Computed values

cubic ordered Mg0.25Zn0.75Te (P-43m)
functional: r2SCAN+rVV10
bulk modulus K: 48 GPa

orthorhombic BaLu2O4 (Pnma)
functional: DFT (r2SCAN)
bulk modulus K: 135 GPa

Ti2Bi (I4/mmm)
functional: DFT (r2SCAN)
bulk modulus K: 76 GPa

rhombohedral Sc2S (R-3m)
functional: DFT (r2SCAN)
bulk modulus K: 76 GPa

monoclinic CdSnSbP (Cc)
functional: DFT (r2SCAN)
bulk modulus K: 52 GPa

Mn8Si2B3 (Pmmn)
functional: DFT (r2SCAN)
bulk modulus K: 153 GPa

orthorhombic Ta3NbB (Cmcm)
functional: r2SCAN+rVV10
bulk modulus K: 225 GPa

tetragonal Hf2Pt3 (I4/mmm)
functional: r2SCAN+rVV10
bulk modulus K: 209 GPa